Calculated properties

HSE06 predicts that a neutral Rh vacancy defect (next to 7 Pt, 4 Rh and 1 Ta) in TaRh6Pt5 in Cmmm, No. 65 (36-atom supercell, referenced to the pure elements) (remark: doubtful: it includes the strain energy of another functional's geometry) has a formation energy of 1.98 eV.
vdW-DF-C09 gives a sheet of W2SnS5Te in Cm (2 layers) (remark: doubtful) an E_vac − E_CBM of 5.44 eV.
PBEsol gives a neutral Ti interstitial in Zr2TiGeO8 in C222 (48-atom cell, from the pure elements) a formation energy of 0.39 eV.
r2SCAN predicts that a neutral Ni vacancy defect (next to 5 Co, 1 Ir and 6 Ni) in IrCo3Ni4 in C2/m, No. 12 (32-atom simulation cell) has an electronic density of states near the Fermi level (within about 0.4 eV) of 1.004 states/eV per atom, a spin polarisation near the Fermi level of -61.27 %, a net spin magnetic moment per cell of 36.02 μB and a maximum spin magnetic moment on a single atom of 2.058 μB.
r2SCAN0 predicts that a substitutional Ga impurity at the Zn site in La2ZnCrO6 in R-3, No. 148 (on 1 of 4 sublattice sites) (remark: doubtful) has a calculated widest DOS gap near the Fermi level EF of 2.768 eV.
r2SCAN gives a substitutional O impurity at the F site in NaInTiF6 in P312, No. 149 (on 1 of 18 sublattice sites) a substitutional energy of 2.18 eV.
r2SCAN predicts that a substitutional Sb impurity at the Te site (site 2 of 3) in Mg2Cd3Se2Te3 in Cm, No. 8 (on 1 of 9 sublattice sites) has a lattice parameter a of 14.94 Å, a lattice constant b of 4.378 Å, a unit-cell parameter c of 11.04 Å, a doped-site bond distance d_avg, averaged over the 4 nearest neighbours of 2.776 Å and an atomic volume change ΔΩ/Ω0 of -0.181 %.
r2SCAN predicts that the (010) face of Sr2AuIn3 in Cm, No. 8 (4.9 Å thick film) has a work function φ of 3.33 eV.